Simulation summary

formula & space group & case & functional & result \\
\hline
trigonal Li$_{2}$N$_{2}$Ti & P$\bar{3}$m1 & - & r2SCAN+D4 & calculated density 3.45 g/cc; formation energy with respect to competing phases 11 meV atom⁻¹ \\
rhombohedral GePbSn$_{2}$Te$_{4}$ & R3m & - & the study of doping limits (r2SCAN+rVV10, against HSE06's band edges) & VBM-referenced Fermi energy at the hole-doping limit -0.28 eV; n-type doping limit below the conduction band minimum 0.62 eV \\
monoclinic AlLa$_{2}$O$_{6}$Rh & P2$_{1}$/c & - & r2SCAN & calculated smallest direct band-gap energy E$_{g}$,dir 1.33 eV \\
CdAl2GeAs4 & P-42m & (110) surface & r2SCAN & E$_{surf}$ 0.65 J m⁻² \\
hexagonal B$_{8}$HgTi$_{5}$ & P$\bar{6}$m2 & - & r2SCAN & formation energy -0.97 eV atom⁻¹ \\
ErIr2Al3 (11-20) & P6/mmm & - & r2SCAN & E$_{surf}$ 1.75 J m⁻² \\
MgZnAl2GeTe3 & Pmm2 & - & HSE06 with spin-orbit coupling where it matters, at 300 K & HSE06 density-of-states hole mass m$_{dh}$ 0.75 m_0 \\
tetragonal Ba$_{3}$Ge$_{4}$Se & I4/mcm & - & r2SCAN+rVV10 & calculated density 5.27 g/cc; formation energy with respect to competing phases -23 meV atom⁻¹; E$_{coh}$ per atom 4.31 eV atom⁻¹ \\
hexagonal N$_{6}$Nb$_{5}$ (11$\bar{2}$3) & P6$_{3}$/mcm & - & r2SCAN & E$_{surf}$ 2.14 J m⁻² \\
In3GaN4 & I-42m & - & a fit to the RPA's screening (on r2SCAN's bands) & inverse screening radius 1.33 Å⁻¹ \\
trigonal CdLi$_{2}$Te$_{2}$ (01$\bar{1}$3) & P3m1 & - & r2SCAN+rVV10 & E$_{surf}$ 0.35 J m⁻² \\
MnTi4O10 & I41/a & - & r2SCAN+U & G 70 GPa; Young modulus 187 GPa \\
Zr36Ni11BiN12 & Pm & - & r2SCAN & cell volume per atom 16.7 Å^3/atom \\
orthorhombic Ac$_{2}$AgS (1 0 1) & Cmcm & - & r2SCAN+rVV10 & E$_{surf}$ 0.83 J m⁻² \\
monoclinic K$_{2}$O$_{3}$Se$_{2}$Ti$_{2}$ & C2/m & - & HSE06 & calculated bandgap 2.48 eV \\
monoclinic CuPd$_{7}$S$_{8}$ & Pm & - & r2SCAN & bulk modulus K 119 GPa \\